Simulation summary

C interstitial migration in NiSi2 (nickel disilicide) (No. 225) was studied in RPBE on rescaled r2SCAN geometries (remark: not checked against measurements), where its migration barrier for 3D diffusion without ZPE correction equals 0.43 eV and its Em for 3D diffusion (incl. r2SCAN ZPE) equals 0.41 eV. Within transition-state theory with Eckart tunneling on PBE0-D3(BJ)//ωB97X-D3(BJ), the ligand-exchange pathway from MoOF4 + BCl3 to MoOClF3 + BCl2F in the gas phase (remark: not checked against measurements) is found to have a log10 of the high-pressure-limit rate constant (cm³ molecule⁻¹ s⁻¹) at 100 °C of -16.9, a log10 of the high-pressure-limit rate constant (cm³ molecule⁻¹ s⁻¹) at 200 °C of -16.4, a log10 of the high-pressure-limit rate constant (cm³ molecule⁻¹ s⁻¹) at 300 °C of -16.1 and a log10 of the high-pressure-limit rate constant (cm³ molecule⁻¹ s⁻¹) at 400 °C of -15.8. Within PBEsol ΔSCF on r2SCAN+rVV10 geometries, a surface Hf atom (bonded to 5 O, and to C of the adsorbate; 0.8 Å below the adsorbate-free surface's top heavy atom) beside intact adsorbed SiMe4 on bare monoclinic HfO2(001) (coverage 0.95 per nm²) (remark: its lab check passed, but had no case like this; the surface is metastable, as it has a lower form; less sure for a transition metal in a compound) is found to have a Hf 4f7/2 binding energy shift relative to the substrate peak of 0.10 eV. the gas-phase protolysis GeCl2(NH2)2 + NH3 → GeCl(NH2)3 + HCl was studied in transition-state theory with Eckart tunneling on ωB97M-V//ωB97X-D3(BJ) (remark: this method missed its lab check on rates), where its log10 of the high-pressure-limit rate constant (cm³ molecule⁻¹ s⁻¹) at 100 °C equals -17.7, its log10 of the high-pressure-limit rate constant (cm³ molecule⁻¹ s⁻¹) at 200 °C equals -16.9, its log10 of the high-pressure-limit rate constant (cm³ molecule⁻¹ s⁻¹) at 300 °C equals -16.4 and its log10 of the high-pressure-limit rate constant (cm³ molecule⁻¹ s⁻¹) at 400 °C equals -16.0. Within PBE0-D3(BJ)//ωB97X-D3(BJ), the reactant complex of the gas-phase abstraction Mo((CH3)3CN)2(N(CH3)2)2 + CH3 → Mo(CH3C(CH2)(CH3)N)((CH3)3CN)(N(CH3)2)2 + CH4 (2S+1 = 2) (remark: not checked against measurements) is found to have a H(298 K) − ΣH(free reactants, 298 K) of -9.9 kJ mol⁻¹. Within ωB97M-V/C-PCM//B3LYP-D4, the aqueous cleavage of the Hf-O bond of Hf(OH)3-OAl(OH)2(H2O) (a cluster model of doped or mixed HfO2) by HF with H3O⁺ (3 further explicit waters, etchant at 1 mol/L, its parts already together, a path on which the metal first binds the new group) (remark: this method missed its lab check; includes the metal's uptake of water; the metal may hold too few waters; forms with a further bridge, which can be much lower, were left out) is found to have a Gibbs free energy of association of the separated reactants into the reactant complex at 25 °C of -162.4 kJ mol⁻¹ and an activation free energy from the separated reactants to the first transition state (Hf–F bond formation) at 25 °C of -108.0 kJ mol⁻¹. the first transition state in the aqueous cleavage of the Si-N bond of Si(SiH3)3-NHSiH3 (a cluster model of silicon-rich nitride) by water (3 further explicit waters, in pure water, associative path; at this point: Si-O forms and 2 H transfers) was studied in ωB97M-V/SMD//B3LYP-D4, where its Si–N(leaving group) Wiberg bond index equals 0.72, its IAO charge on the central Si atom equals 0.67 e, its net atomic charge of the leaving N from IAO population analysis equals -1.12 e and its forming-bond Si–O Wiberg index equals 0.39. Within r²SCAN, Ag_{Zn}-Ga_{Zn} in wurtzite zinc oxide (No. 186) (in the q = 0 charge state) (remark: such values missed their lab check) is found to have an O 1s initial-state CLS (binding-energy scale, perfect-crystal reference) of one atom at a distance of 1.3 Å from the defect centre of 0.06 eV, an O 1s ΔBE (initial state, defective minus perfect crystal, 2-atom average at 2.5 Å from the defect center) of 0.65 eV, an O 1s initial-state CLS (binding-energy scale, perfect-crystal reference) of one atom at a distance of 2.7 Å from the defect centre of -0.57 eV, an O 1s initial-state CLS (binding-energy scale, perfect-crystal reference) of one atom at a distance of 2.8 Å from the defect centre of -0.48 eV, an O 1s initial-state CLS (binding-energy scale, perfect-crystal reference) of one atom at a distance of 3.4 Å from the defect centre of 0.57 eV and an O 1s initial-state CLS (binding-energy scale, perfect-crystal reference) of one atom at a distance of 3.7 Å from the defect centre of -0.58 eV. Within r²SCAN, vacancy-assisted Sn migration in Nb4N3 (No. 139) (substituting for Nb, as a complex with a vacant Nb site) is found to have a Bader charge on Sn at the saddle point of 0.49 e, a μ(Sn) at the transition state of 0 μ_B, a relaxation volume ΔV_rel at the transition state of 1.5 Å3, a d_min(Sn-N) at the TS of 2.31 Å and a d_min(Sn-Nb) at the TS of 2.95 Å. Ir_{Si} in beta-silicon nitride (No. 176) (charge -1, spin 1, about Cs symmetry, nucleus: N with 3 Si at 1.71 to 1.75 Å, 4.51 Å from the atom with the most spin, mean of 2 alike) was studied in DD-PBE0 on HSE06 geometries (remark: the ground state is unsure), where its isotropic ¹⁴N hfcc equals 2.07 MHz, its dipolar hyperfine coupling T of ¹⁴N (A∥ = A_iso + 2T) equals 0.33 MHz, its ¹⁴N nuclear quadrupole coupling constant equals -2.34 MHz and its Voronoi atomic spin population ρ equals 0.011 electrons. RuSi (ruthenium monosilicide) (No. 221) (pure shear stress on the (001) plane in the [100] direction) was studied in r²SCAN (remark: past the first instability in r2SCAN), where its Ru-Si bond length (most elongated bond of this type) under a shear strain of 35% equals 2.922 Å. an O vacancy near the interface of amorphous La2O3 on amorphous SiO2 (4.4 Å into the amorphous SiO2 from interface 1, at a site bonded to 2 Si) was studied in TASK (remark: one site in one model; includes a wider rearrangement of the stack; not converged with the cell's size; an unsure charge correction; the same calculation in HSE06 missed its lab check), where its (+2/+1) charge transition level above the VBM of amorphous La2O3 equals 1.49 eV and its (+1/0) charge transition level above the VBM of amorphous La2O3 equals 1.62 eV. Within CCSD(T)//ωB97X-D3(BJ), the gas-phase ion-pair formation e⁻ + As(NMe2)3 → As(NMe2)2⁻ + NMe2⁺ (rearranged) + e⁻ (remark: not checked against measurements) is found to have a thermodynamic energy threshold E_thr at 0 K of 7.37 eV. Within RPBE//r2SCAN+rVV10, the ligand transfer O* + Hacac → O-H* + acac*, which hands acac to a top Ga atom (originally bonded to 3 O) on bare beta-Ga2O3(010) (surface unit cell of 1.37 nm²) (remark: not checked against measurements; the surface is metastable, as it has a lower form) is found to have a reaction energy for the most stable surface form found, from separated reactants to product of -2.25 eV. Within rev-vdW-DF2, the reaction cyclo[CH2CHCHCHCHCH]* → C6H6* + H* on Rh(100) (remark: this method missed its lab check; the saddle is mainly another motion than the bond's breaking) is found to have an energy barrier for the surface reaction from the adsorbed initial state of 0.22 eV. an O vacancy near the amorphous Al2O3/β-Ga2O3(-201) interface (in the amorphous Al2O3, 1.0 Å away from interface 2) was studied in TASK (remark: one site in one model; a metastable level in HSE06; the same calculation in HSE06 missed its lab check), where its thermodynamic transition level ε(+1/0) relative to the β-Ga2O3 VBM equals 3.53 eV. An In atom (neighbours O at 2.10, 2.17, 2.20 and 2.23 Å; H at 1.75 Å; nearest metal In at 3.02 Å; 1.75 Å from the defect) at an O vacancy holding one H (charge -1; as H on metal; the missing O was bonded to 4 In; nearest metals In at 1.9 Å, In at 2.0 Å, In at 2.3 Å, In at 2.9 Å and Zn at 3.7 Å) in indium zinc oxide (amorphous, 5 In per 1 Zn) was studied in r²SCAN (remark: not checked against measurements; a learned potential made the glass; it may ionize in a larger cell; metals trap two of the electrons, and in HSE06 such forms are almost never as stable as charge +1; without the cell's charged background, about 0.2 eV higher per unit of positive charge; with the core hole its sign may differ), where its initial-state chemical shift of the In 1s binding energy from its mean in the defect-free film equals 0.01 eV and its initial-state contribution to the In 1s binding energy shift, referenced to the same atom with no defect present equals 0.18 eV. the aqueous oxidation of the Si-Si bond of SiF3-Si(SiH3)(GeH3)2 (a cluster model of SiGe) by peracetic acid (3 further explicit waters, etchant at 1 mol/L, multistep oxidation) was studied in LC-ωPBE-D3(BJ)/SMD//B3LYP-D4 (remark: this method missed its lab check), where its Gibbs free energy of association of the separated reactants into the reactant complex at 25 °C equals 25.8 kJ mol⁻¹, its Gibbs free energy of the first transition state (Si-O bond formation and H transfer) relative to the separated reactants at 25 °C equals 35.1 kJ mol⁻¹, its relative Gibbs energy of the intermediate adduct (25 °C, separated reactants taken as zero) equals 27.9 kJ mol⁻¹, its relative Gibbs energy of TS2 at 25 °C (forming Si-O, breaking Si-Si and O-O, transferring H, separated reactants = 0) equals 57.4 kJ mol⁻¹ and its G(product complex) − G(separated reactants) at 25 °C equals -490.6 kJ mol⁻¹. Within r2SCAN+rVV10, hydroxylated MgO(111), with 13.1 bridging OH per nm², after replacing 9.8 OH per nm² by F (0.92 nm² cell) is found to have a pre-modification mean Bader charge of surface Mg that becomes bonded to 2 added F of 1.75 e, a mean net atomic charge (Bader) after modification, surface Mg with 2 added F neighbors of 1.76 e, an initial mean bond distance to back-bonded O neighbours, intact bonds, for surface Mg that takes up 2 added F of 2.080 Å and a mean bond distance from surface Mg carrying 2 added F to its back-bonded O neighbours, intact bonds, after modification of 2.078 Å. Within ωB97M-V//ωB97X-D3(BJ), the gas-phase reaction of HfF4 with CH3C(O)OH to form Hf(CH3C(O)O)F3 by proton transfer and HF elimination (remark: this method missed its lab check on transition metals' reaction enthalpies) is found to have a ΔH_rxn at 298 K of -3.1 kJ mol⁻¹, a ΔG_rxn (100 °C, 1 bar) of 1.0 kJ mol⁻¹, a ΔG_rxn (200 °C, 1 bar) of 2.6 kJ mol⁻¹, a ΔG_rxn (300 °C, 1 bar) of 4.2 kJ mol⁻¹ and a ΔG_rxn (400 °C, 1 bar) of 5.8 kJ mol⁻¹. Within rev-vdW-DF2, CH2C(O)CHC(O)O adsorbed on Pt(111) is found to have an adsorbate net charge from Bader charge analysis of -0.63 e, a ΔΦ upon adsorption (1 adsorbate per 1.29 nm²) of 0.33 eV and a highest-frequency harmonic mode of the adsorbate of 3081 1/cm. Si–O bond cleavage in SiF3-OSi(OH)3 (a cluster model of SiO2) by F⁻ in aqueous solution (with 2 extra explicit water molecules and 1 M etchant, via an associative route) was studied in LC-ωPBE-D3(BJ)/SMD//B3LYP-D4 (remark: this method missed its lab check), where its Gibbs free energy of association of the separated reactants into the reactant complex at 25 °C equals 3.0 kJ mol⁻¹, its Gibbs free energy at 25 °C of adduct intermediate Int1 referenced to the infinitely separated reactants equals -45.4 kJ mol⁻¹, its ΔG of TS2 vs. separated reactants (Si–O formation, 25 °C) equals -22.9 kJ mol⁻¹, its Gibbs free energy of the second intermediate (adduct) relative to the separated reactants at 25 °C equals -36.5 kJ mol⁻¹, its Gibbs free energy of TS3 (2 H transfers) relative to the separated reactants at 25 °C equals -2.4 kJ mol⁻¹ and its Gibbs free energy of the third intermediate (adduct) relative to the separated reactants at 25 °C equals -13.7 kJ mol⁻¹. The etch step (*Si)SiBr3 + HF(g) → *SiH + SiBr3F(g) (HF breaking the last Si-Si back bond) on hydrogen-terminated silicon (111) with one Si-H bond per top-layer atom (1.15 nm² supercell) was studied in HSE06-D3(BJ)//r2SCAN+rVV10 (remark: its k-points omit Γ, so the gap may be too wide), where its computed gap between the highest occupied and lowest unoccupied levels of the thin slab before reaction, including surface states equals 1.85 eV, its highest occupied level of the slab relative to the vacuum level before reaction equals -5.59 eV, its position of the slab's lowest empty level prior to reaction, with the vacuum level set to zero equals -3.74 eV, its computed thin-slab band gap including surface states after the reaction step and removal of any gaseous product equals 1.85 eV, its highest occupied orbital energy ε_HOMO of the slab relative to E_vac (post-step, any volatile product removed) equals -5.29 eV and its vacuum-referenced energy of the slab's lowest unoccupied state after reaction and desorption of any volatile product equals -3.44 eV. A free-standing 0.73 nm thick (100) film of OsSi (osmium monosilicide) (No. 221) (atomic layers: 5, termination: Si on both faces) was studied in PBEsol + non-self-consistent spin-orbit coupling on rescaled r2SCAN geometries (remark: a lower magnetic state may have been missed; functionals differ widely on its moments), where its g(EF), electronic density of states per atom at the Fermi level equals 0.715 states/(eV atom). An In atom (neighbours O at 2.07, 2.18, 2.18, 2.29 and 2.31 Å; H at 1.91 Å; nearest metal In at 3.16 Å; 1.91 Å from the defect) at an O vacancy holding two H (charge 0; as two H on metals; the missing O was bonded to 4 In; nearest metals In at 2.1 Å, In at 2.2 Å, In at 2.4 Å, In at 2.9 Å and In at 3.9 Å) in amorphous-phase In2O3 was studied in HSE06 ΔSCF on r2SCAN geometries (remark: not checked against measurements; a learned potential made the glass), where its ΔEB(In 3d) with respect to the pristine-film In average equals -0.16 eV. A Zn atom (bonded to 3 O and 1 H; to 4 O without the defect; 1.73 Å from the defect) at an O vacancy holding one H (charge -1; as H on metal; the missing O was bonded to 2 Ga and 1 Zn; nearest metals Ga at 1.2 Å, Ga at 1.7 Å, Zn at 2.7 Å, Ga at 3.5 Å and Zn at 3.6 Å) in gallium zinc oxide (amorphous, 1 Ga per 1 Zn) was studied in LAK on r2SCAN geometries (remark: such values missed their lab check; a learned potential made the glass; metals trap two of the electrons), where its QCC C_Q for Zn-67 equals 19.8 MHz. Within RPBE + harmonic transition-state theory on rescaled r2SCAN geometries and vibrations, N interstitial migration in MoP (molybdenum phosphide) (No. 187) (direction of maximum diffusivity, which lies in the (001) plane) (remark: not checked against measurements; most of the impurity would be trapped at vacancies, so a measured diffusivity would be lower) is found to have a log10 of the diffusion coefficient in m²/s at 100 °C of -33.3, a log10 of the diffusion coefficient in m²/s at 400 °C of -21.1, a log10 of the diffusion coefficient in m²/s at 800 °C of -15.5, an effective activation energy of diffusivity, −kB d(ln D)/d(1/T), at 400 °C of 2.02 eV and a log10 of the diffusion pre-exponential factor D0 (m²/s) at 400 °C of -6.0. Within HSE06 on r2SCAN geometries, an In atom (neighbours O at 2.08, 2.21, 2.25, 2.26 and 2.53 Å; nearest metal Zn at 2.81 Å; 1.16 Å from the defect) with the most spin in its sphere at an O vacancy with one H 2.8 Å away (charge 0; as H on metal; the missing O was bonded to 2 In, 1 Ga and 1 Zn; the metals nearest to the vacant site are In at 1.2 Å, Zn at 1.9 Å, Ga at 2.5 Å, In at 3.2 Å and Zn at 3.4 Å) in a-InGaZnO (In:Ga:Zn = 1:3:6) (remark: not checked against measurements; a learned potential made the glass; it may ionize in a larger cell; this method's Ga and In couplings were 30 to 70% too small in two measured radicals; the isotropic part lacks core polarization; this form is never the stable one in HSE06) is found to have a ¹¹⁵In hyperfine tensor average (Axx + Ayy + Azz)/3 of 4718 MHz, a principal hyperfine parameter Aii of ¹¹⁵In (smallest in magnitude) of 4643 MHz, a ¹¹⁵In A-tensor principal value (middle by absolute value) of 4644 MHz and a ¹¹⁵In A-tensor principal value (largest by absolute value) of 4865 MHz. Within r2SCAN+rVV10, anatase TiO2 with 1 Pb for Ti and 2 Ta for Ti in 16 formula units (lowest arrangement found, stress-free, space group P1, the ideal anatase cell's axes a ≤ b) (remark: not checked against measurements; includes local shifts around the defects) is found to have an average polar displacement of Ti along a of 0.018 Å, an average Ti polar off-centering along b of 0.004 Å and a mean Ti polar displacement along the c axis of 0.002 Å. Within r2SCAN molecular dynamics, the recoil ejection of SiF3 from the surface of reconstructed a-SiO2 surface with OH, further modified with 5.5 HF per nm² (23.74 eV center-of-mass recoil of SiF3 along the outward normal, with its Si atom 1.77 Å below the highest atom and 2 Si-O bonds to the substrate, cell area 1.45 nm², T = 0 K, one trajectory) (remark: a learned potential made the glass) is found to have a ΔE_pot(t = 7.34 fs) of 2.04 eV, a ΔE_pot(t = 14.55 fs) of 4.67 eV, a ΔE_pot(t = 22.77 fs) of 7.02 eV, a ΔE_pot(t = 32.82 fs) of 9.38 eV, a ΔE_pot(t = 42.44 fs) of 10.43 eV and a ΔE_pot(t = 55.77 fs) of 11.29 eV. An H atom (neighbours In at 1.80 Å (which has 5 O), Zn at 1.85 Å (4 O); nearest O at 2.54 and 2.57 Å) at interstitial H (charge -1; as H on metal; nearest metals In at 1.8 Å, Zn at 1.9 Å, Ga at 2.3 Å, In at 2.6 Å and In at 3.5 Å) in a-InGaZnO (In:Ga:Zn = 2:3:1) was studied in LAK on r2SCAN geometries (remark: such values missed their lab check, which had only other elements; a learned potential made the glass; usually not the lowest form at this charge; includes a lasting rearrangement of the glass), where its ²H NMR quadrupolar coupling parameter C_Q equals 0.042 MHz and its electric field gradient asymmetry parameter equals 0.70. Within r²SCAN, a single N atom inserted into amorphous Ti35Al15N50 (averaged over cells, excluding ZPE) (remark: not checked against measurements; a learned potential made the glass) is found to have a lowest site solution energy per atom referenced to gaseous N2 of -2.22 eV.